Calculated properties

With DFT (PBEsol), we obtain for Al on Si's site near Si on Co's site in CoSi₂ [Fm-3m] (remark: not checked against measurements) a formation energy relative to that of Al on Co's site of -0.54 eV.